{"compound": "NiAs-type IrSb", "system": "(112̄0) face, 12.0 Å film", "method": "HSE06 hybrid DFT", "work function Φ [eV]": 5.02}
{"compound": "As₂S₆Sn₃", "space_group": "P3̄, trigonal", "system": "(101̄1) face, 4.4 Å film", "method": "r2SCAN meta-GGA", "E_surf [J/m^2]": 0.18}
{"compound": "Ag₃GaIn₂Se₆", "space_group": "C2, monoclinic", "system": "neutral Se vacancy (site 3 of 6), 24-atom cell, from the pure elements", "method": "SCAN+rVV10", "remark": "doubtful: it includes the strain energy of another functional's geometry", "formation enthalpy [eV]": 2.49}
{"compound": "MgS₂Zn", "space_group": "I4̄2d, tetragonal", "system": "(110) face, 7.8 Å film", "method": "DFT (PBEsol)", "ionization potential (IP) [eV]": 6.30}